{"compound": "Nd2Cu2O5", "space_group": "Pbam, #55", "method": "r2SCAN+U", "remark": "4f levels left out", "calculated energy gap [eV]": 1.65}
{"compound": "1T-TiS2", "method": "HSE06", "calculated energy gap [eV]": 0.48, "measured": "band gap 0.2 eV (approximate, degenerate semiconductor)"}
{"compound": "LiGa2SbSe2", "space_group": "I-4m2", "method": "r2SCAN+rVV10", "calculated energy gap [eV]": 0.47}
{"compound": "AlPO4", "space_group": "P-6, #174", "method": "HSE06", "calculated energy gap [eV]": 6.06, "measured": "AlPO4 (phase not stated): optical gap 8.1 eV"}
{"compound": "CdAlGeAs3", "space_group": "Pc, #7", "method": "r2SCAN+rVV10", "calculated energy gap [eV]": 0.92}
{"compound": "B44C3", "space_group": "P1", "method": "HSE06", "calculated energy gap [eV]": 1.91}
{"compound": "Sr3MgPtO6", "space_group": "R-3c, #167", "method": "HSE06", "calculated energy gap [eV]": 4.49}
{"compound": "CuFeO(AsO4)", "space_group": "Pnma, #62", "method": "r2SCAN+U", "calculated energy gap [eV]": 2.15}
{"compound": "Er2Mn3Si", "space_group": "R-3m, #166", "method": "r2SCAN", "remark": "4f levels left out", "calculated energy gap [eV]": 0.00}
{"compound": "Hg2XeF6", "space_group": "Cmce, #64", "method": "GW (G0W0@r2SCAN)", "calculated energy gap [eV]": 3.50}
{"compound": "Li2NiSc2S5", "space_group": "R-3m, #166", "method": "r2SCAN", "calculated energy gap [eV]": 0.00}
{"compound": "Rb2K3Ag4TbCu4F32", "space_group": "P4, #75", "method": "HSE06", "remark": "4f levels left out", "calculated energy gap [eV]": 3.66}
{"compound": "PtThO", "space_group": "P4/nmm, #129", "method": "r2SCAN", "calculated energy gap [eV]": 0.33}
{"compound": "HgGa2S2", "space_group": "C2/m, #12", "method": "r2SCAN+rVV10", "calculated energy gap [eV]": 1.21}
{"compound": "WOI2", "space_group": "P-1, #2", "method": "HSE06+D3", "calculated energy gap [eV]": 0.00}
{"compound": "MgSi7As2", "space_group": "I-4m2", "method": "HSE06", "calculated energy gap [eV]": 0.70}
{"compound": "TeO2", "space_group": "Pnma, #62", "method": "HSE06", "calculated energy gap [eV]": 4.25, "measured": "TeO2 (amorphous): optical gap 3.44 eV"}
{"compound": "YCoO3", "space_group": "Cc, #9", "method": "HSE06", "calculated energy gap [eV]": 2.38}
{"compound": "TaCoNiAl", "space_group": "F-43m, #216", "method": "r2SCAN", "calculated energy gap [eV]": 0.00}
{"compound": "Cs4(CN)Br3", "space_group": "R3m, #160", "method": "HSE06", "calculated energy gap [eV]": 5.78}
{"compound": "MgInAsTe", "space_group": "Pmn21, #31", "method": "HSE06", "calculated energy gap [eV]": 1.58}
{"compound": "MnMoN", "space_group": "P4/nmm", "method": "r2SCAN", "calculated energy gap [eV]": 0.00}
{"compound": "Cu2SnO4", "space_group": "I41/amd, #141", "method": "HSE06", "calculated energy gap [eV]": 2.68}
{"compound": "NiSi2O5", "space_group": "Pbam, #55", "method": "r2SCAN+U", "calculated energy gap [eV]": 3.71}